DFT results

Q: What does HSEsol give for substitutional vanadium in ruthenium (6.25% V)?
A: The D(E) averaged from about 0.4 eV below to about 0.4 eV above EF is 0.589 states/eV per atom.

Task: estimate the vdW-DF result for half-Heusler ZrNiGe [F-43m].
Answer: electron effective mass m* 0.70 m_e

Q: What does r2SCAN+D3(BJ)-ATM give for P substituting for C (next to 1 Si, 2 Ti and 1 W) in WTi2SiC4 [Pm] (1 in 16)?
A: The substitution energy is 0.14 eV.

Q: What does r²SCAN give for the (1 1 0) surface plane of Ti-Ta-Ni compound Ti₂TaNi [P4/mmm, No. 123] (6.3 Å film)?
A: The electron work function is 4.26 eV.

Q: What does TASK give for calcium iridate [R3̄, No. 148]?
A: The D(E) averaged from about 0.2 eV below to about 0.2 eV above EF is 0.297 states/eV per atom, the spin polarisation of the electronic states near the Fermi level is -55.26 % and the maximum local spin moment is 0.630 μB.

Q: What does r²SCAN give for the (0 0 1) surface plane of Zr-Co-Ga compound ZrCoGa₂ [Cmcm, No. 63] (9.5 Å film)?
A: The electron work function is 4.31 eV.

Q: What does r2SCAN+D3(BJ) give for a 2D form of CuC₄NH₃I [P1̄, No. 2] (1 layer)?
A: The cleavage energy Ecl is 0.26 J/m².

Task: estimate the BEEF-vdW result for Ba2ZnAl [R3m].
Answer: D(E) averaged from about 0.2 eV below to about 0.2 eV above EF 1.121 states/eV per atom and mean carrier speed at the Fermi energy 2.312 10⁵ m/s

Task: estimate the rVV10 result for phosphorus on the sulfur site (P(S)) (next to 1 Mo and 2 Re) in niobium molybdenum rhenium sulfide (NbMo₂ReS₈) [Pmm2, No. 25] (1 in 16).
Answer: substitution energy 0.34 eV

Task: estimate the HSE06 result for a neutral native oxygen interstitial (Oᵢ) in BaH₄O₃ [Pmc2₁, No. 26] (32-atom cell, from the pure elements).
Answer: E_form 1.09 eV

Task: estimate the HISS result for the (0 1 0) surface plane of cadmium zinc selenide (CdZn₂Se₃) [Cc, No. 9] (6.1 Å film).
Answer: electron affinity 3.44 eV

Q: What does HISS give for the (1 1 0) surface plane of Mg-Sc-Ru compound MgSc₃Ru₂ [P4/mmm, No. 123] (9.1 Å film)?
A: The calculated band gap Eg is 0.00 eV.

Q: What does PBEsol give for CsTiTeSe [Cc, No. 9] (remark: doubtful: the gap is so narrow that the bands may be inverted)?
A: The directional harmonic mean hole mass ⟨1/mh*⟩⁻¹ is 2.968 m_e.

Q: What does HSE06 give for the (001) surface of WRh2 [I41/amd] (11.5 Å film)?
A: The calculated band gap Eg is 0.00 eV.

Task: estimate the SevenNet-l3i5 (machine-learned potential) result for the (1 1 0) surface plane of V-W-Cr compound VW₃Cr₄ [P4/mmm, No. 123] (8.4 Å film).
Answer: E_surf 3.40 J/m²

Q: What does PBEsol give for a (101̄0)-oriented slab of titanium germanide (Ti₂Ge) (about 12 Å thick)?
A: The calculated band gap Eg is 0.00 eV.